Relaxed structures from a DFT study of Si2H6 adsorbed on Si-terminated C54-TiSi2(111) precovered with 10.3 CH3 per nm²

They can include metastable forms and reference structures, such as a clean host or a free molecule. Learned potentials proposed many of the starting structures, and made any amorphous part.

A slab (C14H48Si50Ti24), relaxed in rev-vdW-DF2 with the first 30 atoms held:
136
Lattice="11.8869 0 0 -3.2621 11.4608 0 0 0 27.5" pbc="T T F"
Si 0.07 2.651 6
Si 6.014 2.651 6
Si 2.945 6.471 6
Si 8.889 6.471 6
Si -0.123 10.292 6
Si 5.82 10.292 6
Si 3.042 1.896 6.934
Si 8.986 1.896 6.934
Si -0.026 5.716 6.934
Si 5.917 5.716 6.934
Si 2.849 9.536 6.934
Si 8.792 9.536 6.934
Ti 5.072 0.384 7.256
Ti 11.016 0.384 7.256
Ti 2.004 4.204 7.256
Ti 7.947 4.204 7.256
Ti -1.065 8.024 7.256
Ti 4.879 8.024 7.256
Ti -0.968 3.448 8.19
Ti 4.975 3.448 8.19
Ti 1.907 7.269 8.19
Ti 7.85 7.269 8.19
Ti -1.162 11.089 8.19
Ti 4.782 11.089 8.19
Si 1.062 1.936 8.512
Si 7.005 1.936 8.512
Si 3.937 5.757 8.512
Si 9.88 5.757 8.512
Si 0.868 9.577 8.512
Si 6.812 9.577 8.512
Si 0.947 5.054 9.44
Si 6.89 5.053 9.44
Si -2.1 8.815 9.43
Si 3.844 8.815 9.431
Si 3.976 1.208 9.488
Si 9.919 1.207 9.488
Si 2.908 3.471 9.71
Si 8.852 3.471 9.711
Si -0.116 7.253 9.748
Si 5.827 7.252 9.748
Si 2.698 11.065 9.713
Si 8.641 11.065 9.712
Si 0.021 2.716 10.499
Si 5.965 2.716 10.499
Si 2.819 6.418 10.568
Si 8.763 6.418 10.567
Si -0.288 10.305 10.722
Si 5.655 10.304 10.725
Ti 1.789 8.83 10.967
Ti 7.733 8.828 10.965
Ti -0.982 4.988 11.067
Ti 4.96 4.987 11.067
Ti 2.035 1.21 11.237
Ti 7.979 1.21 11.24
Ti 4.901 0.417 11.934
Ti 10.845 0.418 11.934
Ti 1.863 4.309 11.883
Ti 7.807 4.308 11.883
Ti -1.34 7.856 11.866
Ti 4.601 7.855 11.867
Si -2.357 10.219 12.234
Si 3.587 10.219 12.24
Si 3.896 2.884 12.303
Si 9.842 2.885 12.303
Si 2.234 6.977 12.797
Si 8.181 6.973 12.796
Si 0.272 2.541 13.005
Si 6.212 2.543 13.004
Si 0.155 5.995 13.233
Si 6.099 5.995 13.232
Si 0.543 8.633 13.217
Si 6.488 8.626 13.213
C 3.219 0.538 13.348
H 2.162 0.928 13.276
H 8.108 0.93 13.283
C 9.165 0.537 13.352
H -0.165 10.925 13.556
H 5.778 10.925 13.566
H 2.34 4.344 13.936
H 8.284 4.345 13.934
C 3.223 3.648 13.981
C 9.164 3.646 13.981
H -1.6 7.725 14.09
H 4.343 7.727 14.089
C -2.815 10.673 14.061
C 3.126 10.675 14.068
H 2.254 11.361 14.166
H 8.2 11.359 14.162
H 3.572 1.018 14.277
H 9.524 1.022 14.276
C 3.382 7.196 14.29
C 9.325 7.195 14.29
H 4.028 4.25 14.413
H 9.969 4.244 14.418
H 2.84 9.754 14.585
H 8.785 9.752 14.576
H -1.994 11.141 14.614
H 3.947 11.145 14.619
H 2.921 2.877 14.703
H 8.856 2.875 14.699
H 3.623 6.241 14.764
H 9.566 6.239 14.765
C 0.32 2.396 14.944
C 6.256 2.398 14.943
H 2.856 7.83 15.018
H 8.8 7.829 15.018
C 0.481 9.095 15.096
C 6.432 9.089 15.09
H 0.99 1.579 15.242
H 6.924 1.579 15.236
C 0.135 5.75 15.155
C 6.08 5.751 15.154
H 5.253 2.169 15.338
H 11.204 2.167 15.336
H 0.76 10.14 15.276
H 6.716 10.133 15.261
H 0.68 3.311 15.425
H 6.622 3.31 15.425
H -0.544 4.963 15.506
H 5.402 4.964 15.506
H 1.147 5.485 15.501
H 7.093 5.485 15.499
H -0.551 8.963 15.459
H 5.4 8.965 15.458
H -0.154 6.677 15.666
H 5.792 6.678 15.665
H 1.134 8.463 15.715
H 7.084 8.457 15.71
H 8.217 0.074 16.775
H 8.653 11.088 16.985
H 9.327 2.204 17.103
Si 9.054 0.87 17.722
Si 7.797 11.21 18.201
H 7.5 9.838 18.714
H 8.274 1.084 18.977
H -0.068 0.496 19.248

A slab (C14H48Si50Ti24), relaxed in rev-vdW-DF2 with the first 30 atoms held:
136
Lattice="11.8869 0 0 -3.2621 11.4608 0 0 0 27.5" pbc="T T F"
Si 0.07 2.651 6
Si 6.014 2.651 6
Si 2.945 6.471 6
Si 8.889 6.471 6
Si -0.123 10.292 6
Si 5.82 10.292 6
Si 3.042 1.896 6.934
Si 8.986 1.896 6.934
Si -0.026 5.716 6.934
Si 5.917 5.716 6.934
Si 2.849 9.536 6.934
Si 8.792 9.536 6.934
Ti 5.072 0.384 7.256
Ti 11.016 0.384 7.256
Ti 2.004 4.204 7.256
Ti 7.947 4.204 7.256
Ti -1.065 8.024 7.256
Ti 4.879 8.024 7.256
Ti -0.968 3.448 8.19
Ti 4.975 3.448 8.19
Ti 1.907 7.269 8.19
Ti 7.85 7.269 8.19
Ti -1.162 11.089 8.19
Ti 4.782 11.089 8.19
Si 1.062 1.936 8.512
Si 7.005 1.936 8.512
Si 3.937 5.757 8.512
Si 9.88 5.757 8.512
Si 0.868 9.577 8.512
Si 6.812 9.577 8.512
Si 9.901 1.221 9.449
Si 6.908 5.021 9.418
Si -2.122 8.805 9.43
Si 3.818 8.85 9.425
Si 3.97 1.202 9.456
Si 0.935 5.039 9.483
Si 5.786 7.266 9.648
Si 2.902 3.454 9.69
Si 8.893 3.508 9.73
Si 2.704 11.073 9.724
Si 8.623 11.113 9.683
Si -0.093 7.229 9.771
Si -0.006 2.695 10.53
Si 5.949 2.744 10.596
Si 2.853 6.479 10.572
Si -0.288 10.285 10.655
Si 5.761 10.337 10.699
Si 8.82 6.456 10.802
Ti 4.894 5.025 10.899
Ti 7.703 8.751 10.913
Ti 1.781 8.778 11.013
Ti 2.039 1.212 11.207
Ti 7.93 1.186 11.241
Ti -0.988 4.938 11.334
Ti -1.169 7.987 11.846
Ti 4.762 8.039 11.803
Ti 4.813 0.399 11.886
Ti 1.954 4.338 11.877
Ti 10.929 0.4 12.029
Ti 7.827 4.17 11.95
Si 9.886 2.692 12.102
Si -2.371 10.163 12.058
Si 4.031 2.853 12.177
Si 6.701 6.427 12.16
Si 3.588 10.325 12.214
Si 2.521 6.843 12.827
H 7.538 8.947 12.857
Si 0.297 2.605 13.008
Si 6.417 2.126 13.087
C 6.752 8.163 13.101
H 2.033 0.998 13.238
H -3.019 11.315 13.228
C 3.061 0.546 13.303
H 5.869 8.846 13.293
Si 0.252 5.808 13.44
Si 0.736 8.186 13.418
Si 5.512 11.417 13.377
H -0.383 10.972 13.61
C -1.973 9.201 13.734
H 1.43 10.856 13.676
Si 9.689 4.984 13.784
C 6.681 5.342 13.802
H -1.659 8.134 13.807
C 2.516 10.688 13.796
C 3.487 3.666 13.857
H 7.08 4.297 13.859
H 2.606 4.364 13.856
H 5.612 5.211 13.994
H 4.868 7.273 14
H 7.037 7.863 14.118
H 3.478 1.07 14.178
C 3.803 7.131 14.24
H 8.905 9.185 14.158
H 4.302 4.273 14.26
H 2.543 9.702 14.268
H -1.356 9.719 14.471
H 2.871 11.413 14.525
H 3.246 2.894 14.597
H 7.112 5.88 14.649
H 8.667 7.215 14.715
H 9.72 2.572 14.777
Si 7.897 11.368 14.818
C 0.741 2.604 14.875
H 3.788 6.224 14.864
H 3.479 7.973 14.866
C 6.206 2.268 15.016
H 4.347 9.877 15.037
H 1.325 1.702 15.09
C 9.532 3.601 15.114
C 9.264 6.376 15.077
H 7.591 9.919 15.081
C 5.007 10.743 15.146
H 1.338 3.46 15.174
H 5.98 3.298 15.326
C 0.679 8.787 15.261
H -2.541 11.359 15.259
H 5.373 1.635 15.361
C 0.546 5.619 15.356
H 0.612 9.88 15.35
H 7.118 1.959 15.544
H -0.15 2.584 15.506
H 8.491 3.644 15.47
H -1.709 6.795 15.517
H 1.618 5.456 15.551
H 7.745 0.034 15.75
H 5.863 10.384 15.725
H -0.01 4.802 15.822
H -0.206 8.373 15.764
H 1.567 8.462 15.825
H 8.717 5.898 15.904
H 0.271 6.535 15.883
H 10.16 3.815 15.994
Si 10.421 0.753 16.938
H 9.101 1.441 17.065
H -0.432 1.658 17.532
H 7.099 10.988 17.802

A slab (C14H48Si50Ti24), relaxed in rev-vdW-DF2 with the first 30 atoms held:
136
Lattice="11.8869 0 0 -3.2621 11.4608 0 0 0 27.5" pbc="T T F"
Si 0.07 2.651 6
Si 6.014 2.651 6
Si 2.945 6.471 6
Si 8.889 6.471 6
Si -0.123 10.292 6
Si 5.82 10.292 6
Si 3.042 1.896 6.934
Si 8.986 1.896 6.934
Si -0.026 5.716 6.934
Si 5.917 5.716 6.934
Si 2.849 9.536 6.934
Si 8.792 9.536 6.934
Ti 5.072 0.384 7.256
Ti 11.016 0.384 7.256
Ti 2.004 4.204 7.256
Ti 7.947 4.204 7.256
Ti -1.065 8.024 7.256
Ti 4.879 8.024 7.256
Ti -0.968 3.448 8.19
Ti 4.975 3.448 8.19
Ti 1.907 7.269 8.19
Ti 7.85 7.269 8.19
Ti -1.162 11.089 8.19
Ti 4.782 11.089 8.19
Si 1.062 1.936 8.512
Si 7.005 1.936 8.512
Si 3.937 5.757 8.512
Si 9.88 5.757 8.512
Si 0.868 9.577 8.512
Si 6.812 9.577 8.512
Si 4.028 1.221 9.407
Si 3.768 8.822 9.436
Si -2.172 8.863 9.443
Si 9.937 1.238 9.482
Si 0.964 5.034 9.472
Si 6.927 5 9.467
Si 2.919 3.418 9.668
Si 5.785 7.233 9.653
Si -0.167 7.25 9.701
Si 2.701 11.066 9.675
Si 8.63 11.127 9.722
Si 8.957 3.463 9.835
Si 6.035 2.751 10.54
Si -0.225 10.329 10.47
Si 5.66 10.3 10.514
Si 2.842 6.498 10.7
Si -0.034 2.639 10.768
Si 8.792 6.558 10.794
Ti 7.672 8.837 11.043
Ti 2.098 1.149 11.08
Ti 7.859 1.074 11.056
Ti 4.852 4.913 11.052
Ti -1.034 5.082 11.134
Ti 1.712 8.794 11.094
Ti 1.976 4.275 11.829
Ti 4.789 8.016 11.787
Ti -1.191 8.17 11.83
Ti 5.044 0.375 11.866
Ti 10.697 0.397 11.902
Si 3.994 2.664 12.059
Ti 8.047 4.177 12.06
Si 6.74 6.418 12.18
Si -2.368 10.478 12.241
Si 3.679 10.233 12.304
Si 0.795 6.494 12.697
Si 10.69 3.145 12.856
Si 0.001 10.253 12.946
H 1.724 1.535 13.038
Si 6.299 2.445 13.049
Si 6.083 9.902 13.03
C 2.395 2.425 13.214
Si 8.861 1.816 13.304
Si 10.004 5.966 13.391
H 3.424 7.956 13.397
H 1.721 3.259 13.544
Si 3.279 5.443 13.612
H -1.987 8.707 13.588
H 8.389 7.898 13.909
H 11.194 0.338 13.961
C 7.012 5.647 13.959
C 3.923 7.178 14.033
H 5.027 7.246 13.954
C 9.474 7.747 13.975
C 2.973 10.742 14.037
C -3.026 11.166 13.965
H 2.924 2.168 14.146
H 7.578 4.674 14.062
H 2.112 11.453 14.058
H 6.005 5.375 14.306
H 1.003 0.318 14.454
H 2.626 9.834 14.55
H 0.382 2.206 14.622
C -0.256 3.092 14.556
C 0.808 7.052 14.587
H 8.61 10.326 14.627
H 3.759 11.215 14.633
H 0.361 3.985 14.728
H 7.464 6.318 14.699
H 1.646 7.742 14.754
H -0.094 7.608 14.867
C 6.132 9.579 14.945
C -0.092 10.446 14.888
C 5.966 2.503 14.96
H -2.111 7.782 15.033
H 4.891 2.676 15.097
H 3.691 7.49 15.062
H 6.678 8.641 15.137
H 3.212 0.043 15.198
C 8.898 1.502 15.209
C 9.89 5.32 15.223
H 9.492 4.303 15.286
H 0.915 6.208 15.286
H 5.109 9.452 15.328
H -1.017 10.005 15.288
H 10.918 3.018 15.38
C 3.363 4.734 15.399
H 0.755 9.928 15.355
H 8.197 0.732 15.548
H 9.903 1.166 15.498
H 6.213 1.559 15.46
H 6.507 3.314 15.469
H 2.982 3.715 15.545
H 6.617 10.38 15.52
H -1.031 5.35 15.743
H 8.674 2.419 15.773
H 4.385 4.784 15.805
H 9.202 5.977 15.772
H 2.749 5.408 16.02
H 5.846 6.62 16.757
H 3.237 9.266 16.942
H 2.385 7.207 17.888
Si 5.574 7.35 18.031
Si 3.416 8.277 18.048
H 6.603 8.419 18.199
H 5.699 6.382 19.163
H 3.18 8.976 19.346

A slab (C14H48Si50Ti24), relaxed in rev-vdW-DF2 with the first 30 atoms held:
136
Lattice="11.8869 0 0 -3.2621 11.4608 0 0 0 27.5" pbc="T T F"
Si 0.07 2.651 6
Si 6.014 2.651 6
Si 2.945 6.471 6
Si 8.889 6.471 6
Si -0.123 10.292 6
Si 5.82 10.292 6
Si 3.042 1.896 6.934
Si 8.986 1.896 6.934
Si -0.026 5.716 6.934
Si 5.917 5.716 6.934
Si 2.849 9.536 6.934
Si 8.792 9.536 6.934
Ti 5.072 0.384 7.256
Ti 11.016 0.384 7.256
Ti 2.004 4.204 7.256
Ti 7.947 4.204 7.256
Ti -1.065 8.024 7.256
Ti 4.879 8.024 7.256
Ti -0.968 3.448 8.19
Ti 4.975 3.448 8.19
Ti 1.907 7.269 8.19
Ti 7.85 7.269 8.19
Ti -1.162 11.089 8.19
Ti 4.782 11.089 8.19
Si 1.062 1.936 8.512
Si 7.005 1.936 8.512
Si 3.937 5.757 8.512
Si 9.88 5.757 8.512
Si 0.868 9.577 8.512
Si 6.812 9.577 8.512
Si -2.124 8.808 9.433
Si 3.833 8.832 9.438
Si 3.994 1.216 9.501
Si 9.934 1.202 9.464
Si 0.938 5.035 9.466
Si 6.873 5.037 9.457
Si 8.899 3.422 9.686
Si 5.815 7.233 9.75
Si 2.71 11.083 9.725
Si 8.628 11.081 9.668
Si 2.933 3.451 9.774
Si -0.099 7.237 9.783
Si 0.052 2.748 10.449
Si 5.89 2.695 10.565
Si 2.811 6.443 10.562
Si 8.746 6.463 10.632
Si -0.217 10.278 10.635
Si 5.658 10.355 10.605
Ti 7.676 8.813 10.936
Ti 1.837 8.79 11.015
Ti 1.973 1.102 11.129
Ti 7.939 1.216 11.144
Ti 4.842 4.991 11.086
Ti -1.047 4.93 11.161
Ti 7.851 4.216 11.753
Ti 4.982 0.554 11.925
Ti 1.856 4.296 11.92
Ti -1.251 7.953 11.855
Ti 4.757 8.063 11.853
Ti 10.802 0.298 12.014
Si -2.29 10.236 12.066
Si 3.622 10.293 12.286
H 7.925 10.056 12.382
Si 0.158 2.36 12.728
Si 9.627 2.598 12.656
Si 2.473 6.76 12.826
H 7.718 8.124 12.789
H 6.239 7.188 12.887
Si 9.203 5.939 13.001
H 2.066 0.733 13.125
Si 4.222 3.253 13.106
C 3.178 0.557 13.182
C 6.643 8.223 13.158
Si 6.524 2.368 13.289
Si 0.132 6.007 13.266
Si 0.778 8.354 13.289
H 0.025 10.928 13.33
Si 6.126 4.821 13.365
Si 5.896 10.098 13.362
C -1.987 9.329 13.729
H -1.532 8.299 13.769
H 1.708 3.956 14.033
C 2.877 10.789 13.997
H 4.607 7.652 14.08
H 1.95 11.393 14.059
H 3.398 1.021 14.153
C 1.028 3.087 14.208
H 6.833 8.105 14.234
H 8.906 9.187 14.164
C 3.67 7.096 14.268
H -1.4 9.907 14.446
C 9.484 3.105 14.5
H 2.656 9.838 14.483
H 1.639 2.284 14.623
H 3.614 11.316 14.59
Si 11.51 0.235 14.74
H 8.59 3.706 14.687
H 3.956 6.141 14.714
H 10.349 3.706 14.792
C 9.09 6.492 14.855
H 1.113 0.357 14.994
C 3.852 3.233 15.037
H 0.33 3.414 14.978
H 8.193 7.089 15.04
H 3.14 7.697 15.02
H 9.436 2.216 15.139
C 0.687 8.916 15.141
C 6.793 1.992 15.18
C 6.173 5.379 15.207
C 0.178 5.761 15.198
H -1.94 7.076 15.197
H 0.669 10.01 15.234
H 3.276 4.123 15.332
H 6.262 6.469 15.283
C 5.492 9.957 15.259
H 7.678 1.376 15.376
H 3.291 2.359 15.391
H 4.555 9.416 15.442
H 8.076 10.336 15.367
H 1.197 5.468 15.493
H 9.026 5.593 15.481
H 5.922 1.463 15.59
H 4.788 3.238 15.595
H -0.516 5.015 15.603
H -0.229 8.544 15.615
H 7.051 4.946 15.703
H -0.041 6.695 15.72
H 1.536 8.547 15.736
H 5.406 10.946 15.731
H 6.927 2.917 15.755
H 5.292 5.09 15.787
H 6.299 9.43 15.787
Si 10.97 1.274 16.806
H -0.51 2.71 16.954
H 9.53 1.202 17.22
H -0.136 0.5 17.828

A slab (C14H48Si50Ti24), relaxed in rev-vdW-DF2 with the first 30 atoms held:
136
Lattice="11.8869 0 0 -3.2621 11.4608 0 0 0 27.5" pbc="T T F"
Si 0.07 2.651 6
Si 6.014 2.651 6
Si 2.945 6.471 6
Si 8.889 6.471 6
Si -0.123 10.292 6
Si 5.82 10.292 6
Si 3.042 1.896 6.934
Si 8.986 1.896 6.934
Si -0.026 5.716 6.934
Si 5.917 5.716 6.934
Si 2.849 9.536 6.934
Si 8.792 9.536 6.934
Ti 5.072 0.384 7.256
Ti 11.016 0.384 7.256
Ti 2.004 4.204 7.256
Ti 7.947 4.204 7.256
Ti -1.065 8.024 7.256
Ti 4.879 8.024 7.256
Ti -0.968 3.448 8.19
Ti 4.975 3.448 8.19
Ti 1.907 7.269 8.19
Ti 7.85 7.269 8.19
Ti -1.162 11.089 8.19
Ti 4.782 11.089 8.19
Si 1.062 1.936 8.512
Si 7.005 1.936 8.512
Si 3.937 5.757 8.512
Si 9.88 5.757 8.512
Si 0.868 9.577 8.512
Si 6.812 9.577 8.512
Si 0.895 5.044 9.443
Si 6.836 5.002 9.437
Si 3.834 8.862 9.407
Si 4.033 1.215 9.472
Si 9.996 1.179 9.468
Si -2.145 8.879 9.481
Si 2.901 3.43 9.701
Si 8.854 3.413 9.655
Si 5.769 7.245 9.674
Si -0.189 7.307 9.722
Si 2.725 11.059 9.669
Si -3.124 11.104 9.835
Si 2.843 6.509 10.468
Si 8.727 6.479 10.513
Si 5.84 10.391 10.538
Si 5.912 2.679 10.7
Si -0.027 2.739 10.794
Si -0.227 10.281 10.767
Ti -1.147 5.018 11.045
Ti 7.922 1.093 11.054
Ti 2.034 1.262 11.133
Ti 4.779 4.974 11.094
Ti 7.665 8.713 11.058
Ti 1.904 8.79 11.08
Ti 5.044 0.457 11.831
Ti 7.857 4.196 11.789
Ti 1.877 4.353 11.829
Ti -1.385 8.04 11.901
Ti 4.848 8.018 11.864
Ti 11.117 0.358 12.06
Si 3.798 10.306 12.059
Si 9.809 2.597 12.185
Si 0.697 6.659 12.242
Si 6.741 6.413 12.307
Si 3.864 2.679 12.698
Si 3.066 6.439 12.943
Si -1.39 10.787 12.855
Si 9.143 6.089 13.029
H 1.531 9.179 13.04
Si 6.102 10.089 13.045
C 2.202 10.068 13.217
Si 8.664 9.462 13.303
Si 1.193 2.151 13.389
H 6.49 4.14 13.41
H 1.529 10.902 13.547
Si 6.345 1.626 13.618
H 1.089 4.889 13.589
H 8.097 3.427 13.946
H -0.427 4.085 13.898
C 10.089 1.829 13.966
C 6.993 3.36 14.039
C 0.657 3.93 13.971
C 6.042 6.925 14.043
C 0.037 7.345 13.965
H -0.892 7.979 13.961
H 10.654 0.854 14.066
H 5.18 7.634 14.064
H 2.731 9.811 14.149
H 9.084 1.562 14.321
H 0.803 7.958 14.456
C 3.876 3.237 14.588
H 5.699 6.017 14.56
H -0.215 6.505 14.627
H 6.83 7.402 14.632
H 0.186 9.842 14.619
C -0.45 10.729 14.555
H 3.431 0.16 14.728
H 10.551 2.503 14.697
H 4.715 3.925 14.755
H 2.974 3.796 14.867
C 9.192 5.775 14.944
C 2.969 6.634 14.885
H 0.95 3.964 15.032
C 5.763 10.15 14.954
H 6.778 3.666 15.075
H 9.756 4.848 15.135
H 4.688 10.325 15.089
C 1.088 1.503 15.219
H 3.005 7.692 15.193
C 8.699 9.153 15.207
H 0.679 0.49 15.281
H 3.98 2.393 15.287
H 8.175 5.626 15.334
H 2.047 6.189 15.285
C 6.426 0.919 15.406
H 3.819 6.122 15.352
H -1.164 10.656 15.379
H 9.666 6.584 15.516
H 7.991 8.39 15.55
H -2.185 8.81 15.499
H 6.01 9.21 15.459
H 6.304 10.962 15.46
H 2.772 11.365 15.555
H 2.057 1.521 15.734
H 7.451 0.956 15.806
H 0.412 2.166 15.772
H 8.482 10.074 15.767
H 5.826 1.603 16.03
H 8.675 2.942 16.792
H -0.957 3.703 17.251
H 10.943 0.079 17.444
Si 9.74 3.009 17.835
Si 10.322 0.855 18.557
H 9.109 0.124 19.029
H 9.233 3.825 18.979
H 11.303 0.938 19.68

A slab (C14H42Si48Ti24), relaxed in rev-vdW-DF2 with the first 30 atoms held:
128
Lattice="11.8869 0 0 -3.2621 11.4608 0 0 0 27.5" pbc="T T F"
Si 0.07 2.651 6
Si 6.014 2.651 6
Si 2.945 6.471 6
Si 8.889 6.471 6
Si -0.123 10.292 6
Si 5.82 10.292 6
Si 3.042 1.896 6.934
Si 8.986 1.896 6.934
Si -0.026 5.716 6.934
Si 5.917 5.716 6.934
Si 2.849 9.536 6.934
Si 8.792 9.536 6.934
Ti 5.072 0.384 7.256
Ti 11.016 0.384 7.256
Ti 2.004 4.204 7.256
Ti 7.947 4.204 7.256
Ti -1.065 8.024 7.256
Ti 4.879 8.024 7.256
Ti -0.968 3.448 8.19
Ti 4.975 3.448 8.19
Ti 1.907 7.269 8.19
Ti 7.85 7.269 8.19
Ti -1.162 11.089 8.19
Ti 4.782 11.089 8.19
Si 1.062 1.936 8.512
Si 7.005 1.936 8.512
Si 3.937 5.757 8.512
Si 9.88 5.757 8.512
Si 0.868 9.577 8.512
Si 6.812 9.577 8.512
Si 0.948 5.053 9.44
Si 6.891 5.053 9.44
Si -2.099 8.815 9.431
Si 3.844 8.815 9.431
Si 3.976 1.208 9.488
Si 9.92 1.208 9.488
Si 2.908 3.471 9.71
Si 8.851 3.471 9.71
Si -0.115 7.253 9.748
Si 5.828 7.253 9.748
Si 2.698 11.065 9.711
Si 8.641 11.064 9.711
Si 0.021 2.717 10.499
Si 5.965 2.716 10.499
Si 2.821 6.419 10.567
Si 8.764 6.419 10.567
Si -0.289 10.303 10.723
Si 5.654 10.303 10.723
Ti 1.791 8.83 10.967
Ti 7.734 8.83 10.967
Ti -0.982 4.988 11.067
Ti 4.961 4.988 11.067
Ti 2.035 1.21 11.238
Ti 7.979 1.21 11.238
Ti 4.903 0.417 11.93
Ti 10.846 0.418 11.931
Ti 1.865 4.307 11.883
Ti 7.808 4.307 11.883
Ti -1.338 7.856 11.867
Ti 4.605 7.856 11.866
Si -2.356 10.218 12.243
Si 3.587 10.218 12.245
Si 3.9 2.884 12.303
Si 9.843 2.884 12.302
Si 2.238 6.975 12.795
Si 8.181 6.976 12.795
Si 0.273 2.538 13.005
Si 6.217 2.536 13.005
Si 0.158 5.995 13.231
Si 6.102 5.995 13.231
Si 0.547 8.63 13.216
Si 6.49 8.631 13.216
C 3.222 0.536 13.343
C 9.166 0.538 13.344
H 2.164 0.924 13.276
H 8.108 0.923 13.275
H -0.158 10.923 13.55
H 5.788 10.924 13.552
H 2.346 4.34 13.938
H 8.288 4.343 13.936
C 3.228 3.644 13.984
C 9.17 3.647 13.981
H -1.597 7.725 14.088
H 4.346 7.725 14.09
C -2.808 10.669 14.075
C 3.139 10.667 14.078
H 2.268 11.352 14.18
H 8.209 11.355 14.176
H 3.577 1.016 14.272
H 9.52 1.019 14.272
C 3.386 7.19 14.289
C 9.329 7.192 14.287
H 4.034 4.244 14.415
H 9.976 4.249 14.412
H 2.854 9.744 14.591
H 8.794 9.747 14.589
H -1.983 11.136 14.625
H 3.962 11.134 14.628
H 2.926 2.872 14.704
H 8.869 2.877 14.704
H 3.63 6.233 14.758
H 9.571 6.235 14.759
C 0.321 2.39 14.943
C 6.267 2.386 14.943
H 2.858 7.818 15.02
H 8.803 7.823 15.018
C 0.488 9.095 15.094
C 6.432 9.094 15.094
H 1.015 1.592 15.238
H 6.973 1.597 15.236
C 0.141 5.753 15.154
C 6.085 5.752 15.153
H 5.276 2.109 15.336
H 11.213 2.129 15.337
H 0.76 10.142 15.27
H 6.704 10.141 15.272
H 0.656 3.314 15.425
H 6.588 3.313 15.427
H -0.543 4.971 15.508
H 5.4 4.972 15.508
H 1.152 5.481 15.497
H 7.096 5.476 15.495
H -0.541 8.956 15.461
H 5.404 8.954 15.462
H -0.141 6.682 15.664
H 5.808 6.681 15.664
H 1.148 8.47 15.712
H 7.093 8.468 15.711
